First-principles data

α-cristobalite SiO2(101) with 4.9 single silanols per nm², band of the N-C stretch of CH2 bonded to C and N (mixed with the N-C stretch of CH3 bonded to N; the higher in wavenumber of 2 such; one mode per cell) at the reacting site after the step O-H* + Hf(NEtMe)4 → O-Hf(NEtMe)3* + HNEtMe, 1.6 nm² cell; rev-vdW-DF2 (remark: not checked against measurements; the product may have lower forms); surface-normal component of the infrared intensity per cell 18 km/mol